We ran HSE06 on a (010) slab of Co2Ge3 (about 10 Å thick) (remark: doubtful: this k-mesh is coarse for a metal) and found that its work function is 4.61 eV.
We ran PBEsol on Cu3Au3Ag2In6Sn2 [Fmm2] and found that its density of states within about 0.4 eV of the Fermi level is 0.302 states/eV per atom and its energy of mixing from Au3AgIn3Sn and Cu3AgIn3Sn in the Pmm2 structure is 12.9 meV/atom.
When BaGe2Sb2 [C2/m] is calculated with SevenNet-0 (machine-learned potential), the volume is 31.7 Å³ per atom.
We ran r²SCAN on SnGe4CSi2 [P1] and found that its mean distance from C to its 4 nearest neighbours is 2.047 Å.
We ran r²SCAN on the (100) surface of Nb5Bi [Cmmm] (6.9 Å film) and found that its work function is 4.45 eV.
When the neutral point defect V_Sr in Sr2Au4ZnSi3 [P-4m2] (30-atom cell, from the pure elements) is calculated with PET-OMat-S (machine-learned potential), the formation energy is 3.17 eV.
We ran r2SCAN+rVV10 on the point defect Ni_Nb in niobium monosulfide [P3m1] (1 in 18) and found that its density of states within about 0.4 eV of the Fermi level is 0.521 states/eV per atom.
When AgInSiSe4 [I-4] is calculated with DD-PBE0, the calculated widest gap near the Fermi level is 2.198 eV and the calculated gap between filled and empty levels is 2.198 eV.
When Nb2CSe2 [P-3m1] is calculated with r²SCAN, the density of states within about 0.4 eV of the Fermi level is 0.226 states/eV per atom.
We ran r²SCAN on V4AuC2S(11-20) surface [P-6m2] (4.5 Å film) and found that its calculated band gap is 0.00 eV.
When a neutral Cs interstitial in cubic CsCdCl3 [Pm-3m] (40-atom cell, from the pure elements) is calculated with r²SCAN, the formation energy is 0.58 eV.
When Sn3GeS3Se5 [P3m1] is calculated with LDA, the calculated gap between filled and empty levels is 0.081 eV.
When LaSc2NO2 [P-3m1] is calculated with HSE06, the density of states within about 0.2 eV of the Fermi level is 0.128 states/eV per atom.
When the neutral point defect Sn_i in Ni7Sn8 [P2/m] (30-atom cell, Ni-rich) is calculated with HSE06 (remark: doubtful: it includes the strain energy of another functional's geometry), the formation energy is 2.50 eV.
We ran MS0 on the neutral point defect Pd_Au in Pd4Au [Immm] (35-atom cell, Pd-rich) (remark: doubtful: it includes the strain energy of another functional's geometry) and found that its formation energy is 0.14 eV.
When the point defect Cd_Ti in MnTiVSe4 [P1] (1 in 4) is calculated with SCAN+rVV10 (remark: doubtful: it includes the strain energy of another functional's geometry), the substitution energy is 3.13 eV.
We ran HISS on LaCu2GaSn(100) surface [P4/nmm] (8.7 Å film) and found that its calculated band gap is 0.00 eV.
We ran LDA on AgAu5 [P-1] and found that its density of states within about 0.4 eV of the Fermi level is 0.263 states/eV per atom.
We ran r²SCAN on a 2D sheet of GeSeTe [P21/m] (2 layers) and found that its density of states within about 0.2 eV of the Fermi level is 0.043 states/eV per atom.
We ran r2SCAN+SOC on V3Mo3Sb2(10-10) surface [R32] (8.1 Å film) and found that its work function is 4.07 eV.
We ran PBEsol on Co4Pt4Ni [I4/mmm] and found that its formation energy is -0.05 eV per atom.
When the (010) surface of RuNi5 [Pmmn] (15.0 Å film) is calculated with r²SCAN, the work function is 4.53 eV.
When Y6Bi5Te(010) surface [C2/m] (6.6 Å film) is calculated with r²SCAN, the calculated band gap is 0.00 eV.
We ran PBEsol on the (110) surface of CrCo5Ga4 [P4/mmm] (8.0 Å film) and found that its net magnetic moment is 0.15 μB per atom.